hexagonal Mg2Cu3Ga in P63/mmc, hexagonal, Hg on the Ga site (HgGa), 1 out of 6; GGA-PBEsol; D(E) averaged from about 0.4 eV below to about 0.4 eV above EF: 0.293 states/eV per atom
rhombohedral Sr3Rh2Zn in R-3c, rhombohedral, Ca on the Sr site (CaSr), 1 out of 12; AM05 (remark: doubtful: it includes the strain energy of another functional's geometry); ΔE_sub: -0.01 eV
Ti2InN MAX phase, Gd on the In site (GdIn), 1 out of 8; r²SCAN; spin polarization near EF: 3.51 %; total spin moment ms of the cell: 10.1 μ_B; highest spin moment of any atom: 7.076 μ_B
α-germanium telluride in R3m, rhombohedral, Mg on the Ge site (MgGe), 1 out of 16; HSE (remark: doubtful: it includes the strain energy of another functional's geometry); ΔE_sub: -1.61 eV
YMn2Si in R3m, (11-20) surface, 11.5 Å film; MACE-MPA-0 (machine-learned potential); E_surf: 1.70 J/m²
cubic PuRu in Pm-3m, cubic, (110) facet, 9.4 Å thin film; GGA-PBEsol (remark: doubtful); E_surf: 1.34 J/m²
rhombohedral zirconium monophosphide (ZrP) in R3m, rhombohedral, neutral Zr self-interstitial (Zr_i), 28-atom supercell; r²SCAN; D(E) averaged from about 0.4 eV below to about 0.4 eV above EF: 0.341 states/eV per atom
CaAgZnSi2 in I-4m2; LDA; D(E) averaged from about 0.4 eV below to about 0.4 eV above EF: 0.202 states/eV per atom
orthorhombic Mg2CdS3 in Fdd2, orthorhombic, (010) facet, 18.1 Å thin film; GGA-PBEsol; ionisation energy: 6.42 eV
trigonal NiCu2 in P-3m1, trigonal, neutral interstitial B atom (B_i), Cu-rich limit, 27-atom supercell; HSE (remark: doubtful: it includes the strain energy of another functional's geometry); defect formation energy: 0.55 eV
Hf2Ti2BiSb in I4mm, Cd substituting for Sb, 1 in 5; GGA-PBEsol; ΔE_sub: 1.90 eV
cubic Mg2VO4 in Fd-3m, cubic, Ge on the Mg site (Ge_Mg), 1 out of 8; r²SCAN; D(E) averaged from about 0.4 eV below to about 0.4 eV above EF: 0.214 states/eV per atom; spin polarization near EF: 99.98 %; total spin moment ms of the cell: 6 μ_B; highest spin moment of any atom: 1.531 μ_B
tetragonal Ba5AgZn4 in P4/mmm, tetragonal; r²SCAN; D(E) averaged from about 0.2 eV below to about 0.2 eV above EF: 0.860 states/eV per atom
rhombohedral Ti2RhC in R-3m, rhombohedral; GGA-PBEsol; θD from the mean sound velocity: 531.9 K
monoclinic aluminum antimonide (AlSb) in Cm, monoclinic, (010) facet, 9.6 Å thin film; WC; E_vac − EF: 4.18 eV [expt.: AlSb (zincblende, F-43m): work function 4.86 eV]
CaMnAsH in P4/nmm, (100) surface, 7.6 Å film; r²SCAN; theoretical energy band gap: 0.00 eV